Calculated properties

Pnma Fe3C(011) on P41212 MgAs4(100); r2SCAN+rVV10 (remark: this method failed a lab check: work of separation); work of separation: 1.47 J/m²
radium fluoride (110) [Fm-3m]/barium selenide (100) [Fm-3m] interface; r2SCAN+rVV10; work of separation: 0.401 J/m²; shortest nearest-neighbor distance across the interface: 2.58 Å; interface dipole (ID): -0.387 eV
thallium(0001) [P63/mmc]/titanium cobalt antimonide (100) [F-43m] interface; r2SCAN+rVV10 (remark: this method failed a lab check: work of separation); work of separation: 1.64 J/m²
nickel subsulfide (10-11) [R32]/lanthanum nitride (100) [Fm-3m] interface; r2SCAN+rVV10 (remark: this method failed a lab check: work of separation); work of separation: 1.31 J/m²